## Mg2AgF5 in Cmcm, -2% biaxial strain in the (001) plane
GGA-PBEsol results
energy relative to the unstrained structure: 4.147 meV/atom
average in-plane stress (tensile positive): -2.699 GPa

## c-TiS<sub>2</sub>, under uniaxial strain of -0.8% in the [001] direction
PET-MAD-S 1.6 (machine-learned potential) results
energy relative to the unstrained structure: 0.271 meV/atom
applied uniaxial stress (σ > 0 for tension): -0.543 GPa

## Na<sub>2</sub>H<sub>11</sub>PO<sub>8</sub> in Pmn2<sub>1</sub>, uniaxial strain ∥ [100]: +3%, transverse dimensions constant
rVV10 results
energy relative to the unstrained structure: 1.398 meV/atom
applied uniaxial stress (σ > 0 for tension): 1.533 GPa

## In2PAs in Pm, +1.5% biaxial strain in the (100) plane
GGA-PBEsol results
energy relative to the unstrained structure: 3.588 meV/atom
average in-plane stress (tensile positive): 1.449 GPa

## antiperovskite Sr<sub>3</sub>GeO in Pnma, biaxially strained by +1.5% in the (001) plane
CHGNet 0.3.0+D3(BJ) (machine-learned potential) results
energy relative to the unstrained structure: 1.814 meV/atom
average in-plane stress (tensile positive): 0.809 GPa

## Hf<sub>2</sub>Ge in I4/mcm, under uniaxial strain of +0.5% in the [001] direction
r²SCAN results
energy relative to the unstrained structure: 0.333 meV/atom
applied uniaxial stress (σ > 0 for tension): 1.179 GPa

## SrCaZnP<sub>2</sub> in Cmc2<sub>1</sub>, -3% (001) biaxial strain, out-of-plane dimension fixed
r²SCAN results
energy relative to the unstrained structure: 22.57 meV/atom
average in-plane stress (tensile positive): -5.391 GPa

## CdBr<sub>2</sub>, sheet, in-plane uniaxial ε = +2%, ⊥ shortest lattice translation
BLYP results
energy relative to the unstrained structure: 0.834 meV/atom
uniaxial membrane stress (negative in compression): 0.347 N/m